Simulation summary

Ta2WRh [P4/mmm]
functional: DFT (r2SCAN)
average Bader volume of Ta: 14.2 Å^3
average Bader volume of W: 18.3 Å^3
average Bader volume of Rh: 18.7 Å^3

SnNi2Sc2 [Cmmm, orthorhombic]
functional: DFT (r2SCAN)
average Bader volume of Sc: 11.3 Å^3
average Bader volume of Ni: 17.4 Å^3
average Bader volume of Sn: 29.2 Å^3

Pr4Mg7Ge6 [C2/m]
functional: DFT (r2SCAN)
average Bader volume of Pr: 23.4 Å^3
average Bader volume of Mg: 7.5 Å^3
average Bader volume of Ge: 41.5 Å^3

Ce2SCl4 [C2/c, monoclinic]
functional: r2SCAN+U
average Bader volume of Ce: 19.6 Å^3
average Bader volume of S: 27.2 Å^3
average Bader volume of Cl: 28.8 Å^3

SnIrCoZr [F-43m, cubic]
functional: DFT (r2SCAN)
average Bader volume of Zr: 12.8 Å^3
average Bader volume of Co: 13.6 Å^3
average Bader volume of Ir: 22.7 Å^3
average Bader volume of Sn: 17.5 Å^3

BaO10 [P4/mcc, tetragonal]
functional: r2SCAN+rVV10
average Bader volume of Ba: 25.8 Å^3
average Bader volume of O: 13.4 Å^3

RbBiHgCl6 [P-31c]
functional: r2SCAN+rVV10
average Bader volume of Rb: 29.3 Å^3
average Bader volume of Bi: 20.5 Å^3
average Bader volume of Hg: 19.9 Å^3
average Bader volume of Cl: 35.0 Å^3

Zn2AuPt3 [P4/mmm, tetragonal]
functional: DFT (r2SCAN)
average Bader volume of Pt: 17.7 Å^3
average Bader volume of Au: 16.6 Å^3
average Bader volume of Zn: 9.9 Å^3

In2Rb3Sb3 [Cmcm, orthorhombic]
functional: r2SCAN+rVV10
average Bader volume of Rb: 30.1 Å^3
average Bader volume of In: 28.2 Å^3
average Bader volume of Sb: 47.8 Å^3

C9H14ClNO4 [P-1]
functional: r2SCAN+rVV10
average Bader volume of C: 10.1 Å^3
average Bader volume of H: 5.5 Å^3
average Bader volume of O: 16.5 Å^3
average Bader volume of N: 12.6 Å^3
average Bader volume of Cl: 5.5 Å^3

hcp Re [P63/mmc]
functional: DFT (r2SCAN)
average Bader volume of Re: 14.7 Å^3

CaTlNaF6 [P42nm, tetragonal]
functional: DFT (r2SCAN)
average Bader volume of Na: 8.2 Å^3
average Bader volume of Tl: 15.3 Å^3
average Bader volume of Ca: 12.0 Å^3
average Bader volume of F: 17.3 Å^3

IrInSe3 [C2, monoclinic]
functional: r2SCAN+rVV10
average Bader volume of In: 17.9 Å^3
average Bader volume of Ir: 17.3 Å^3
average Bader volume of Se: 27.6 Å^3

NiSnB2O6 [R-3, rhombohedral]
functional: r2SCAN+U
average Bader volume of Ni: 8.9 Å^3
average Bader volume of Sn: 9.7 Å^3
average Bader volume of B: 1.5 Å^3
average Bader volume of O: 12.2 Å^3

TiRuOsSi [F-43m]
functional: DFT (r2SCAN)
average Bader volume of Ti: 8.2 Å^3
average Bader volume of Ru: 15.8 Å^3
average Bader volume of Os: 18.6 Å^3
average Bader volume of Si: 10.9 Å^3

Cs2B12Br12 [R-3, rhombohedral]
functional: r2SCAN+rVV10
average Bader volume of Cs: 38.7 Å^3
average Bader volume of B: 6.1 Å^3
average Bader volume of Br: 37.9 Å^3

RuBaTeO6 [P312, trigonal]
functional: DFT (r2SCAN)
average Bader volume of Ba: 26.0 Å^3
average Bader volume of Ru: 11.1 Å^3
average Bader volume of Te: 9.0 Å^3
average Bader volume of O: 15.3 Å^3

ThMnRa3S6 [R-3c, rhombohedral]
functional: r2SCAN+rVV10
average Bader volume of Ra: 30.2 Å^3
average Bader volume of Mn: 11.7 Å^3
average Bader volume of Th: 22.1 Å^3
average Bader volume of S: 30.6 Å^3

Mg3Ba [Cmcm, orthorhombic]
functional: DFT (r2SCAN)
average Bader volume of Ba: 33.7 Å^3
average Bader volume of Mg: 32.2 Å^3

Al16Os7Ti6 [Fm-3m, cubic]
functional: DFT (r2SCAN)
average Bader volume of Ti: 12.5 Å^3
average Bader volume of Os: 37.0 Å^3
average Bader volume of Al: 6.9 Å^3

Al16Co3La4 [P4/mmm, tetragonal]
functional: DFT (r2SCAN)
average Bader volume of La: 21.7 Å^3
average Bader volume of Co: 27.5 Å^3
average Bader volume of Al: 16.6 Å^3

CuPd2La2 [C2/m, monoclinic]
functional: DFT (r2SCAN)
average Bader volume of La: 23.2 Å^3
average Bader volume of Pd: 26.1 Å^3
average Bader volume of Cu: 18.1 Å^3

InMnTlI4 [P21/m, monoclinic]
functional: r2SCAN+U+rVV10
average Bader volume of Tl: 33.0 Å^3
average Bader volume of Mn: 15.9 Å^3
average Bader volume of In: 31.9 Å^3
average Bader volume of I: 48.9 Å^3

Ta3Nb [Fm-3m]
functional: DFT (r2SCAN)
average Bader volume of Ta: 18.5 Å^3
average Bader volume of Nb: 16.7 Å^3

RbBiPo2 [R-3m]
functional: r2SCAN+rVV10
average Bader volume of Rb: 31.1 Å^3
average Bader volume of Bi: 29.0 Å^3
average Bader volume of Po: 51.7 Å^3

Ru2Ba3O7 [Cmmm, orthorhombic]
functional: r2SCAN+rVV10
average Bader volume of Ba: 22.0 Å^3
average Bader volume of Ru: 10.3 Å^3
average Bader volume of O: 12.2 Å^3

Ag2HgSnTeSe3 [Cm]
functional: r2SCAN+rVV10
average Bader volume of Ag: 23.8 Å^3
average Bader volume of Hg: 27.9 Å^3
average Bader volume of Sn: 23.0 Å^3
average Bader volume of Te: 38.2 Å^3
average Bader volume of Se: 31.3 Å^3

Na4BiSb3Te8 [R-3m]
functional: r2SCAN+rVV10
average Bader volume of Na: 10.3 Å^3
average Bader volume of Bi: 26.0 Å^3
average Bader volume of Sb: 25.0 Å^3
average Bader volume of Te: 45.0 Å^3

InTi3N [Cmcm, orthorhombic]
functional: DFT (r2SCAN)
average Bader volume of Ti: 11.9 Å^3
average Bader volume of In: 27.3 Å^3
average Bader volume of N: 11.9 Å^3

NpRb3Se4 [P2/c, monoclinic]
functional: r2SCAN+rVV10
average Bader volume of Rb: 29.8 Å^3
average Bader volume of Np: 20.2 Å^3
average Bader volume of Se: 41.3 Å^3

GaIn3Sc4 [P4/mmm, tetragonal]
functional: DFT (r2SCAN)
average Bader volume of Sc: 13.5 Å^3
average Bader volume of In: 30.2 Å^3
average Bader volume of Ga: 26.4 Å^3

Pd2AuIn2 [Cmc21]
functional: DFT (r2SCAN)
average Bader volume of Pd: 18.2 Å^3
average Bader volume of Au: 20.7 Å^3
average Bader volume of In: 16.6 Å^3